Simulation summary

formula & space group & case & functional & result \\
\hline
Ba2Sc2O5 & Ima2 & - & r2SCAN & volume 16.3 Å³ per atom \\
Al1 Cd2 Ti3 & P4mm & - & r2SCAN & shear modulus 47 GPa; Young's modulus 122 GPa \\
L10 PtHg & - & (1 0 1) face & r2SCAN & work function 4.91 eV \\
Al1 As1 Ge1 O6 & P4$_2$nm & - & G0W0 with spin-orbit coupling & computed band gap 4.86 eV \\